GFN1-xTB (tight binding) run on FeSi-type cobalt monosilicide, +3.6% biaxial strain in the (001) plane, other dimensions held finished: lowest optical phonon frequency at Γ (imaginary shown as negative) = 139.4 cm^-1
MACE-MPA-0 (machine-learned potential) run on Tl2ClI (R-3m), on the lattice of K2ClI finished: lowest optical phonon frequency at Γ (imaginary shown as negative) = 28.21 cm^-1
DFT (PBEsol) run on SmY (P63/mmc) (remark: not the ground state) finished: lowest optical phonon frequency at Γ (imaginary shown as negative) = 38.09 cm^-1
CHGNet 0.3.0 (machine-learned potential) run on TaOS (Cmmm) finished: lowest optical phonon frequency at Γ (imaginary shown as negative) = -69.34 cm^-1